First-principles data

Formula  Functional  Remark  Result
interface between Nb(110) and rock salt-type NaF(001)  r2SCAN+rVV10  -  spacing 2.62 Å
single-layer BiOI contacted by Au(111)  r2SCAN+rVV10  -  unrelaxed work of separation 0.434 J/m²; spacing 3.159 Å; work function of the contact 5.272 eV; change of vacuum level on adding the sheet -0.750 eV
amorphous Ga0.6Hf0.4O1.7 on GaN  r2SCAN with hybrid band edges  a learned potential made the glass  hole barrier 1.124 eV
Cs(100) on top of Pb2O3(10-1)  r2SCAN+rVV10  -  shortest distance across 2.69 Å; interface dipole -2.75 eV